Simulation summary

* PtCuAl4 (I422), (100) surface, 6.1 Å film: DFT (PBE) avg. NN distance rNN 2.514 Å, slab thickness between the outermost nuclei 4.873 Å, minimum nearest-neighbour distance 2.496 Å